DFT results

compound  symmetry  theory  result  observed
RhAsS  #198  r2SCAN+rVV10  crystallographic density Dx 7.18 g/cm^3; E_hull (compound itself excluded from the hull) 7 meV atom⁻¹; atomization energy per atom 4.75 eV/atom  RhAsS (pyrite-type derivative): density = 7.22 g/cm³ (298 K, X-ray density)
Co4GeSi3  R3  r2SCAN  atomic volume 11 Å^3/atom  -
double perovskite NbInSr2O6  #14  r2SCANh  computed Eg^dir 5.29 eV; crystallographic density Dx 5.97 g/cm^3; E_hull (compound itself excluded from the hull) -35 meV atom⁻¹  -
Be5Ga2Te8  I-4m2  r2SCAN  magnetic moment 0.0 μ_B/atom  -